MgZn<sub>3</sub>O<sub>4</sub> (No. 221), (3 1 0)-oriented surface by DFT-r2SCAN → surface energy per unit area 1.2 J m-2
CuGaSeS (No. 24) by r2SCAN+rVV10 → mean atomic volume 20 Å³ per atom